DFT results

We ran HISS + one-dimensional multiphonon theory with HSE06 coupling on P on N's site next to interstitial H in wurtzite GaN (P63mc) (net spin 1 μB at charge 0 and 0 μB at charge -1, in a metastable form at charge -1) (remark: one charge is never the lowest (negative U); such values missed their lab check badly, and real capture can be far faster) and found that its direct non-radiative multiphonon capture cross-section for electrons at 300 K, defect initially in charge state 0 is 1.9e-14 cm². We ran HISS + one-dimensional multiphonon theory with HSE06 coupling on a $\mathrm{Pb_{Ga}}$ center in beta-Ga$_2$O$_3$ (on the Ga site with 6 O neighbours at a mean 2.00 Å, net spin 1 μB at charge 0 and 0 μB at charge -1) (remark: one charge is never the lowest (negative U); such values missed their lab check badly, and real capture can be far faster) and found that its direct non-radiative multiphonon capture cross-section for electrons at 300 K, defect initially in charge state 0 is 1.5e-13 cm². We ran r²SCAN + one-dimensional multiphonon theory with HSE06 coupling on a nearest-neighbor $\mathrm{B_{Si}}$–$\mathrm{P_{Si}}$ pair in alpha-quartz SiO$_2$ (P3$_2$21) (net spin 1 μB at charge -1 and 0 μB at charge -2, in a metastable form at charge -2) (remark: one charge is never the lowest (negative U); the pair isn't bound at some charges; the repulsion is overstated; such values missed their lab check badly, and real capture can be far faster) and found that its direct non-radiative multiphonon capture cross-section for electrons at 300 K, defect initially in charge state -1 is 5.4e-21 cm². When a $\mathrm{Cr_{Ti}}$ center in anatase (TiO$_2$) (net spin 2 μB at charge 0 and 3 μB at charge -1) is calculated with HSE06 + one-dimensional multiphonon theory (remark: the carrier changes its orbital on the way; the host also self-traps holes; from an extrapolated curve; other routes probably dominate; such values missed their lab check badly, and real capture can be far faster), the direct non-radiative multiphonon capture cross-section for holes at 300 K, defect initially in charge state -1 is 1.4e-17 cm², the direct non-radiative multiphonon capture cross-section for holes at 150 K, defect initially in charge state -1 is 1.7e-17 cm², the direct non-radiative multiphonon capture cross-section for holes at 450 K, defect initially in charge state -1 is 1.5e-17 cm², the hole capture coefficient C$_p$ at 300 K by direct multiphonon capture, initial charge state -1 is 1.3e-10 cm³/s and the E$_a$ of the hole-capture cross-section σ$_p$(T) around 300 K (initial charge state q = -1) is 0.00 eV. When Rh on Hf's site in HfZrO4 (Pc) (net spin 0 μB at charge -1 and 1 μB at charge -2) is calculated with HSE06 + one-dimensional multiphonon theory (remark: the host also self-traps holes; other routes probably dominate; such values missed their lab check badly, and real capture can be far faster), the direct non-radiative multiphonon capture cross-section for holes at 300 K, defect initially in charge state -2 is 5.2e-24 cm², the direct non-radiative multiphonon capture cross-section for holes at 450 K, defect initially in charge state -2 is 1.3e-22 cm², the hole capture coefficient C$_p$ at 300 K by direct multiphonon capture, initial charge state -2 is 3.9e-17 cm³/s and the E$_a$ of the hole-capture cross-section σ$_p$(T) around 300 K (initial charge state q = -2) is 0.17 eV. When a nearest-neighbor $\mathrm{C_{O}}$–$\mathrm{H_{i}}$ pair in alpha-Al$_2$O$_3$ (R$\bar{3}$c) (net spin 1 μB at charge -2 and 0 μB at charge -3) is calculated with r²SCAN + one-dimensional multiphonon theory with HSE06 coupling (remark: one charge is never the lowest (negative U); the pair isn't bound at some charges; the carrier changes its orbital on the way; from an extrapolated curve; other routes probably dominate; such values missed their lab check badly, and real capture can be far faster), the direct non-radiative multiphonon capture cross-section for holes at 300 K, defect initially in charge state -3 is 4.8e-22 cm². We ran HSE06 + one-dimensional multiphonon theory on Ge on Si's site next to Te on Si's site in diamond cubic Si (Fd-3m) (net spin 1 μB at charge +1 and 0 μB at charge 0) (remark: depends on the cell's size; from an extrapolated curve; other routes probably dominate; such values missed their lab check badly, and real capture can be far faster) and found that its direct non-radiative multiphonon capture cross-section for electrons at 300 K, defect initially in charge state +1 is 3.6e-15 cm², its direct non-radiative multiphonon capture cross-section for electrons at 150 K, defect initially in charge state +1 is 3.5e-15 cm², its direct non-radiative multiphonon capture cross-section for electrons at 450 K, defect initially in charge state +1 is 4.3e-15 cm², its electron capture coefficient C$_n$ at 300 K by direct multiphonon capture, initial charge state +1 is 7.4e-08 cm³/s and its activation energy of the electron capture cross-section near 300 K, charge state +1 is 0.01 eV. When a $\mathrm{Pt_{Si}}$ center in β-SiC (net spin 0 μB at charge +2 and 1 μB at charge +1) is calculated with r²SCAN + one-dimensional multiphonon theory with HSE06 coupling (remark: the same atoms are lower as another defect; the carrier changes its orbital on the way; from an extrapolated curve; other routes probably dominate; such values missed their lab check badly, and real capture can be far faster), the direct non-radiative multiphonon capture cross-section for electrons at 300 K, defect initially in charge state +2 is 7.1e-19 cm². When a nearest-neighbor $\mathrm{Sc_{Hf}}$–$\mathrm{V_{O}}$ pair in m-HfO$_2$ (on the O site with 3 Hf neighbours at a mean 2.08 Å, net spin 1 μB at charge +2 and 0 μB at charge +1) is calculated with DD-r²SCAN + one-dimensional multiphonon theory with HSE06 coupling (remark: the host also self-traps holes; from an extrapolated curve; such values missed their lab check badly, and real capture can be far faster), the direct non-radiative multiphonon capture cross-section for holes at 300 K, defect initially in charge state +1 is 1.8e-17 cm². When a $\mathrm{Au_{Ti}}$ center in tetragonal SrTiO$_3$ (net spin 1 μB at charge -2 and 0 μB at charge -3) is calculated with DD-r²SCAN + one-dimensional multiphonon theory with HSE06 coupling (remark: one charge is never the lowest (negative U); one vibration describes it poorly; depends on the cell's size; may include a distortion of the host itself; other routes probably dominate; depends on where the coupling is taken; such values missed their lab check badly, and real capture can be far faster), the direct non-radiative multiphonon capture cross-section for holes at 300 K, defect initially in charge state -3 is 1.8e-17 cm². When a $\mathrm{N_{i}}$ center in cubic BN (net spin 1 μB at charge 0 and 0 μB at charge -1) is calculated with r²SCAN + one-dimensional multiphonon theory with HSE06 coupling (remark: the carrier changes its orbital on the way; other routes probably dominate; such values missed their lab check badly, and real capture can be far faster), the direct non-radiative multiphonon capture cross-section for electrons at 300 K, defect initially in charge state 0 is 5e-24 cm². When a vacancy of In next to interstitial F in bixbyite In2O3 (Ia-3) (on the In site with 6 O neighbours at a mean 2.19 Å, net spin 2 μB at charge 0 and 1 μB at charge -1) is calculated with DD-r²SCAN + one-dimensional multiphonon theory with HSE06 coupling (remark: the same atoms are lower as another defect; one charge is never the lowest (negative U); other routes probably dominate; such values missed their lab check badly, and real capture can be far faster), the direct non-radiative multiphonon capture cross-section for electrons at 300 K, defect initially in charge state 0 is 5.9e-18 cm².